Computed values

compound  case  functional  remark  potential energy (relative to the slab at rest and the projectile far away) [eV]
monolayer of MoS2  one impact of a neutral 15 eV Ar atom, incident along the normal, aimed at a point 0.1 Å from the highest Mo atom, on a line that passes 1.77 Å from S at the top and 1.80 Å from S at the top, slab at 0 K, at the moment of the greatest force on the projectile  r2SCAN+rVV10 on r2SCAN geometries  not checked against measurements; one trajectory, not a mean  8.84